Simulation summary

## ordered In$_{0.8}$Al$_{0.2}$P$_{0.8}$Sb$_{0.2}$ (space group Imm2)
MGGAC results
median of the energy distribution of optical transitions: 4.819 eV

## C$_{10}$Br$_{8}$N$_{2}$ (space group P2$_{1}$/c), at 1 GPa
DD-RSH-CAM results
calculated direct band gap: 4.574 eV

## Sc$_{3}$ZnO (space group Cmcm)
PBEsol results
formation energy per atom: -1.44 eV per atom

## HoSb$_{2}$O$_{4}$Cl (space group P4/mmm)
r²SCAN results
formation energy per atom: -2.22 eV per atom